First-principles data

Ag6 Ti1 Y2 (No. 191); r2SCAN meta-GGA; density of states within about 0.2 eV of the Fermi level: 0.861 states/eV per atom